First-principles data

We ran DFT-LDA on trigonal BaMg₂S₃ (space group P3̄m1, No. 164) and found that its m_h* (harmonic average over directions) is 0.429 m_e. We ran r²SCAN on hexagonal ZrPt₃Si₂ (space group P6/mmm, No. 191) (at the lattice parameters of ZrCo₃Si₂) and found that its wavenumber of the lowest-lying optical phonon at the Brillouin zone centre (negative if imaginary) is -81.79 cm-1. When orthorhombic TiRhPdCu (space group Pmmm, No. 47) is calculated with PET-OMAD-S (machine-learned potential), the heat of formation is -0.57 eV per atom. When hexagonal NbPtMo₂S₈ (space group P6̄m2, No. 187) is calculated with HSE06+D3(BJ), the mean density of states in a window of roughly ±0.4 eV centred on E_F is 0.299 states/eV per atom. We ran r²SCAN on tetragonal Zr₅Pt₃ (space group P4̄m2, No. 115) and found that its mean density of states in a window of roughly ±0.2 eV centred on E_F is 0.696 states/eV per atom. We ran BLYP+U on trigonal Be₃MgS₃Se (space group P3m1, No. 156) and found that its wavenumber of the lowest-lying optical phonon at the Brillouin zone centre (negative if imaginary) is 81.64 cm-1, its ε_∞ (isotropic average) is 4.928, its static refractive index n(0) averaged over directions is 2.220 and its optical birefringence (extraordinary minus ordinary) is 0.010. We ran HSE on tetragonal Rb₂NaInF₆ (space group I4/m, No. 87) (+3.6% (110) biaxial strain) and found that its calculated energy gap is 7.55 eV. When VZr2Se6 (space group P-31m) is calculated with DFT-LDA, the magnetic moment is 0.13 μB per atom.